First-principles data

[r2SCAN+rVV10] K3Gd3P4S16 in C2/c, 155Gd Mössbauer spectrum: ⟨δ⟩ relative to the SmPd3 source = 0.59 mm/s